Formula	Space group	System	Theory	Remark	Result
tetragonal CaTe<sub>2</sub>	I4/mcm, #140	negative charge carriers (e⁻)	r2SCAN + SOC	The undoped crystal's own electrons and holes change the coefficient by 10 μV/K or more up to 10¹⁸ per cm³ at 300 K, up to 10¹⁹ at 600 K and up to 10²⁰ at 900 K, and the second set's often at heavier doping and lower temperature too. Those values hang on the gap, and on giving electrons and holes the same relaxation time. r2SCAN usually makes a gap too narrow. HSE06 gives these bands a gap of 0.58 eV	highest power factor over relaxation time (300 K) 68 ×10¹⁰ W/(m K² s); highest power factor over relaxation time (600 K) 150 ×10¹⁰ W/(m K² s); highest power factor over relaxation time (900 K) 190 ×10¹⁰ W/(m K² s)
Ge3Si13	P1	electrons	HSE06 + SOC	-	highest power factor over relaxation time (300 K) 16 ×10¹⁰ W/(m K² s); highest power factor over relaxation time (600 K) 37 ×10¹⁰ W/(m K² s); highest power factor over relaxation time (900 K) 63 ×10¹⁰ W/(m K² s)
triclinic C<sub>10</sub>H<sub>12</sub>O<sub>14</sub>Y<sub>2</sub>	P-1, #2	p-type conduction	r2SCAN + SOC	The holes are so heavy that they may hop rather than move in bands, which the calculation assumes	highest power factor over relaxation time (300 K) 4.8 ×10¹⁰ W/(m K² s); highest power factor over relaxation time (600 K) 4.4 ×10¹⁰ W/(m K² s); highest power factor over relaxation time (900 K) 4.0 ×10¹⁰ W/(m K² s)
orthorhombic Ba<sub>2</sub>InGaO<sub>5</sub>	Imma, #74	p-type conduction	HSE06 + SOC	-	highest power factor over relaxation time (300 K) 7.5 ×10¹⁰ W/(m K² s); highest power factor over relaxation time (600 K) 14 ×10¹⁰ W/(m K² s); highest power factor over relaxation time (900 K) 20 ×10¹⁰ W/(m K² s)
monoclinic SnTaF<sub>7</sub>	P2<sub>1</sub>/m, #11	p-type conduction	r2SCAN + SOC	-	highest power factor over relaxation time (300 K) 15 ×10¹⁰ W/(m K² s); highest power factor over relaxation time (600 K) 22 ×10¹⁰ W/(m K² s); highest power factor over relaxation time (900 K) 23 ×10¹⁰ W/(m K² s)
alpha-Bi<sub>2</sub>O<sub>2</sub>(SeO<sub>3</sub>)	-	negative charge carriers (e⁻)	r2SCAN + SOC	-	highest power factor over relaxation time (300 K) 5.8 ×10¹⁰ W/(m K² s); highest power factor over relaxation time (600 K) 11 ×10¹⁰ W/(m K² s); highest power factor over relaxation time (900 K) 15 ×10¹⁰ W/(m K² s)
tetragonal Ba<sub>2</sub>ZnN<sub>2</sub>	I4/mmm, #139	p-type conduction	HSE06 + SOC	-	highest power factor over relaxation time (with a coefficient of at least 100 microvolt per K, 300 K) 22 ×10¹⁰ W/(m K² s)
tetragonal Cu<sub>2</sub>MgGeSe<sub>4</sub>	I-42m, #121	negative charge carriers (e⁻)	HSE06 + SOC	-	highest power factor over relaxation time (with a coefficient of at least 100 microvolt per K, 300 K) 1.5 ×10¹⁰ W/(m K² s); highest power factor over relaxation time (with a coefficient of at least 100 microvolt per K, 600 K) 6.7 ×10¹⁰ W/(m K² s); highest power factor over relaxation time (with a coefficient of at least 100 microvolt per K, 900 K) 22 ×10¹⁰ W/(m K² s)